Calculated properties

Within r²SCAN, Mg4Pt2In3 [C2/m] is found to have a field gradient Vzz (Pt) of -7.65 ×10²¹ V/m² and a field gradient's asymmetry (Pt) of 0.61. V_As in CaMg(AsO4)F [C2/c] was studied in HSE, where its transition level above valence band (+3/+2) equals 0.76 eV and its transition level below conduction band (+3/+2) equals 5.55 eV. Li5ReO6 [C2/m] was studied in r²SCAN, where its electron polaron mass equals 4.4 m_e. NiIr3 [Pmmm] was studied in r²SCAN, where its mean spins with what they induce (Ni) equals 0.63 μB.